NH₂- and NH-containing a-Si₃N₄ in a rearranged atomic configuration, one impact of a neutral 35 eV Ar atom, incident along the normal, aimed at a point 0.1 Å from the highest Si atom, on a line that passes 0.60 Å from H 0.7 Å above the top and 0.66 Å from N at the top, slab at 0 K by r²SCAN molecular dynamics (remark: the total energy wasn't well conserved; one trajectory, not a mean; a learned potential made the glass) → maximum E_recoil over all Si atoms of the slab 1.43 eV, maximum E_recoil over all N atoms of the slab 14.39 eV, maximum E_recoil over all H atoms of the slab 2.79 eV
rutile (TiO₂), substitutional vanadium on the titanium site, μ_tot(q = 0) = 1 μB, μ_tot(q = -1) = 2 μB by DD-r²SCAN (remark: depends on the cell's size; such values missed their lab check) → Franck–Condon relaxation energy in charge state 0 after a vertical transition from charge state -1 0.98 eV, Huang–Rhys factor for lattice relaxation after the charge-state change -1 → 0, evaluated in charge state 0 27, effective vibrational quantum ħΩ at charge 0 along the generalized coordinate Q between charge states 0 and -1 30 meV, Franck–Condon relaxation energy in charge state -1 after a vertical transition from charge state 0 1.13 eV, Huang–Rhys factor for lattice relaxation after the charge-state change 0 → -1, evaluated in charge state -1 36, effective vibrational quantum ħΩ at charge -1 along the generalized coordinate Q between charge states 0 and -1 26 meV
monoclinic HfO2 (P21/c), Ba on Hf's site next to interstitial H, charge 0, spin 1/2, about C1 symmetry, nucleus: O with 3 Hf at 2.00 to 2.88 Å, 1 O at 2.04 Å and 1 Ba at 2.44 Å, 2.04 Å from the atom with the most spin by DD-PBE0 on HSE06 geometries (remark: this charge is never the stable one) → ¹⁷O isotropic hyperfine coupling constant -64.7 MHz, ¹⁷O dipolar hyperfine coupling T (A∥ = a_iso + 2T) -71.6 MHz, eQV_zz/h at the ¹⁷O nucleus -6.24 MHz, ∫(ρ↑ − ρ↓) dV over the atom's Voronoi cell 0.423 electrons
hydroxylated bixbyite In2O3(111), with 3.4 bridging OH per nm², N atom (in H3N2; bonded to 2 H and N, and to In of the surface) of the adsorbed product of the step OH* + N2H4 → NHNH2* + H2O, coverage 0.56 per nm² by r²SCAN ΔSCF on r²SCAN+rVV10 geometries (remark: the product may have lower forms) → N 1s BE (vs. E_vac of the adsorbate-free surface, one-point calibration to experiment) 405.18 eV
α-quartz SiO2(0001) with 9.7 geminal silanols per nm², after adding 2.8 HF per nm², one impact of a neutral 50 eV Ar atom, incident along the normal, on a line that passes 1.49 Å from H 2.4 Å above the top and 1.65 Å from O 1.6 Å above the top, slab at 0 K by PBEsol on r²SCAN geometries (remark: not checked against measurements; a longer run might end differently; one trajectory, not a mean) → post-impact energy change, relaxed slab holding the Ar plus departed species at rest, referenced to the pristine slab plus free projectile 2.71 eV
the aqueous equilibrium [CrO2(OH)2] + C3H4O4 ⇌ [CrO2(C3H3O4)(OH)] + H2O, ligand, in any protonation state: malonate by DLPNO-CCSD(T)/CBS//B3LYP-D4 plus ωB97M-V/SMD solvation with no outer waters (remark: not checked against measurements, and ωB97M-V/SMD's mean absolute error on binding constants is 9.3 log units; a large T1 diagnostic) → decadic logarithm of Keq at 25 °C -2.9
a-In-Ga-O (cation ratio In:Ga = 3:1), non-defective by HSE06 on r²SCAN geometries (remark: such values missed their lab check; a learned potential made the glass) → gallium-71 mean absolute C_Q (max of 8 quenched samples) 18.9 MHz, 1σ dispersion of the mean absolute C_Q(⁷¹Ga) over 8 quenched samples 1.4 MHz
Ta₅N₆ (P6₃/mcm), hydrogen interstitial migration, highest-energy TS for 3D migration, H neighbors: 1 N by r2SCAN (remark: the real crystal is probably full of vacancies, unlike this ideal one) → partial charge on hydrogen from Bader analysis 0.22 e, V_Bader(H) 1.7 Å^3
Ge(111):H with one H per top Ge, etch step (*Ge)3GeBr + H2O(g) → (*Ge)2GeBr(OH) + *GeH (H2O breaking the Ge-Ge back bond), in-plane supercell area: 1.25 nm2 by r²SCAN+rVV10 → zero-point energy contribution to the activation energy from the adsorbed state -0.12 eV, difference in zero-point vibrational energy between the transition state and the separated reactants -0.08 eV, change in zero-point energy on adsorption, before reaction 0.05 eV, reaction ZPE change, ΔZPE_rxn (product minus separated reactants) 0.00 eV
amorphous 1:4:1 indium-gallium-zinc oxide, H atom (of a hydroxyl; nearest O at 1.041 and 1.43 Å; its O has Zn at 2.09 Å (which has 4 O), In at 2.13 Å (5 O), Zn at 2.22 Å (5 O)) at interstitial H (charge -1; as a hydroxyl; nearest metals Zn at 2.4 Å, Ga at 2.5 Å, In at 2.6 Å, Zn at 2.7 Å and Zn at 2.7 Å) by HSE06 on r²SCAN geometries (remark: such values missed their lab check, which had only other elements; a learned potential made the glass; it may ionize in a larger cell; metals trap two of the electrons, and in HSE06 such forms are almost never as stable as charge +1) → ²H C_Q 0.116 MHz, EFG asymmetry parameter η 0.08
P21/c ZrO₂ with 6.25% of the cations replaced by Eu, charge-balanced by O vacancies at 1.56% site concentration, no applied stress, one SQS realization with cell contents Zr₃₀Eu₂O₆₃ by HSE06 on r²SCAN+rVV10 geometries (remark: not checked against measurements) → energy above the polar orthorhombic phase (Pca2_1) -50.9 meV per formula unit
the aqueous oxidation of the Ga-As bond of Ga(OH)2(H2O)-AsH2 (a cluster model of GaAs) by H2O2 with H3O⁺, 3 further explicit waters, etchant at 1 mol/L, its parts already together, multistep oxidation by ωB97M-V/SMD//B3LYP-D4 (remark: this method missed its lab check; includes the metal's uptake of water; the metal may hold too few waters) → ΔG_TS1 referenced to the separate reactants (Ga–O bond making and H transfer, T = 25 °C) 11.1 kJ mol⁻¹, ΔG of the intermediate vs. separated reactants (bond intact, new ligand other than H2O on the metal, 25 °C) -35.0 kJ mol⁻¹